Fe5Pt4Pd (Pmmm) by r2SCAN => magnetic moment 1.7 Bohr magnetons per atom
Ba2Mg2As2O (I4/mmm, No. 139) by r2SCAN => conduction-band effective mass 0.22 m0